DFT results

| Compound | Space group | Functional | Result |
|---|---|---|---|
| Fe3O2F4 | P1 | r2SCAN+U | volume 11.4 Å³/atom |
| SnGeO3 | R-3 | r2SCAN+rVV10 shifted to the HSE06 gap | onset of direct absorption at 1 per μm 3.94 eV; theoretical onset above band gap 1.13 eV; onset of direct absorption at 10 per μm 4.02 eV; direct absorption at 589 nm 0.00 per μm; efficiency of an ideal solar cell 0.5 μm thick by direct absorption 0.0 % |
| Zn2RhO4 | P4_122 | DFT-r2SCAN | shear modulus 58.8 GPa; Young's modulus 159 GPa; Poisson ratio 0.35; density 6.48 g/cm³; hydrostatic bulk modulus 177 GPa; universal anisotropy index 0.19 |
| BaCuBiSb | P4/nmm | r2SCAN+rVV10 | nearest neighbours (Cu–Sb) 2.63 Å; nearest neighbours (Bi–Bi) 3.22 Å; nearest neighbours (Ba–Sb) 3.51 Å |
| C6H6N2OS2 | P21 | DFT-HSE06 | theoretical least direct gap 2.67 eV; theoretical band gap with spin-orbit coupling 2.65 eV |
| Ti8Sn2Bi | C2/m | DFT-r2SCAN | elastic constant (C46) 23.4 GPa |
| Sr5Pt2In | I4/mcm | DFT-r2SCAN | states at the Fermi level 0.33 per eV per atom |
| C10H16Ag2I4N4 | P-1 | r2SCAN + SOC | valence spin splitting 0.00 meV; valence spin splitting coefficient α 0.00 eV Å; conduction spin splitting 0.00 meV; conduction spin splitting coefficient α 0.00 eV Å |